{"formula": "(101) face of alpha-cristobalite SiO₂ carrying 4.9 hydroxyls per square nanometre as single silanols", "case": "C atom (in C5H13O2Si; bonded to 3 H and C) of the adsorbed product of the step O-H* + Si(nPr)(OMe)3 → O-Si(nPr)(OMe)2* + MeOH, coverage 0.61 per nm²", "xc": "HSE06 ΔSCF on r²SCAN+rVV10 geometries", "remark": "its lab check passed, but had no case like this; the product may have lower forms", "C 1s core ionization energy (relative to the vacuum level of the surface with no adsorbate, calibrated using one experimental peak) [eV]": 290.22}